DFT results

GaIr2Mg in P4/mmm, #123, -0.75% biaxial strain in the (100) plane | PET-OMAD-S (machine-learned potential) (remark: without LO-TO splitting) | highest zone-center phonon: 367 cm⁻¹